Task: estimate the DFT-LDA result for a film with its surfaces parallel to the (10-10) planes of MoC (about 10 Å thick, with As for the outermost C).
Answer: density of states within about 0.2 eV of the Fermi energy 0.596 states/eV per atom

Task: estimate the DFT (PBEsol) result for a (111) film of Fe (about 10 Å thick) (remark: doubtful).
Answer: density of states within about 0.2 eV of the Fermi energy 1.658 states/eV per atom, spin polarization ratio near the Fermi energy 7.12 % and highest spin magnetic moment among all atomic sites 1.390 μB

Q: What does DFT (PBE) give for a (001)-oriented α-Sr<sub>2</sub>CrO<sub>4</sub> surface (6.3 Å film)?
A: The density of states within about 0.2 eV of the Fermi energy is 0.416 states/eV per atom, the spin polarization ratio near the Fermi energy is 98.14 % and the highest spin magnetic moment among all atomic sites is 1.715 μB.

Task: estimate the DFT (PBE) result for the (11-20) surface of NbW2CN2 in P-6m2 (8.7 Å film).
Answer: density of states within about 0.2 eV of the Fermi energy 0.371 states/eV per atom

Q: What does PBE+SOC give for B2 RuTi in Pm-3m?
A: The density of states within about 0.2 eV of the Fermi energy is 0.254 states/eV per atom and the average v<sub>F</sub> is 7.031 10⁵ m/s.

Q: What does DFT-LDA give for a (110)-oriented PdNiSi<sub>2</sub> surface in P2<sub>1</sub>/m (8.6 Å film)?
A: The density of states within about 0.2 eV of the Fermi energy is 0.329 states/eV per atom.

Q: What does DFT (r2SCAN) give for a (001)-oriented CuS<sub>2</sub> surface in Pa-3 (8.6 Å film)?
A: The density of states within about 0.2 eV of the Fermi energy is 0.628 states/eV per atom.

Task: estimate the DFT (r2SCAN) result for a (111)-oriented Al surface (9.3 Å film).
Answer: density of states within about 0.2 eV of the Fermi energy 0.457 states/eV per atom

Q: What does DFT (r2SCAN) give for a (11-20)-oriented TaVN<sub>2</sub> surface in P-6m2 (8.5 Å film)?
A: The density of states within about 0.2 eV of the Fermi energy is 0.154 states/eV per atom, the spin polarization ratio near the Fermi energy is 19.35 % and the highest spin magnetic moment among all atomic sites is 1.387 μB.

Task: estimate the DFT (PBEsol) result for MoSi2-type Ti<sub>2</sub>Zn in I4/mmm.
Answer: density of states within about 0.2 eV of the Fermi energy 0.976 states/eV per atom and average v<sub>F</sub> 2.778 10⁵ m/s

Task: estimate the DFT (PBE) result for a (001)-oriented NiAl<sub>2</sub> surface in Immm (8.0 Å film).
Answer: density of states within about 0.2 eV of the Fermi energy 0.577 states/eV per atom

Task: estimate the DFT (PBEsol) result for a (110)-oriented B2 YIr surface (19.1 Å film) (remark: doubtful).
Answer: density of states within about 0.2 eV of the Fermi energy 0.556 states/eV per atom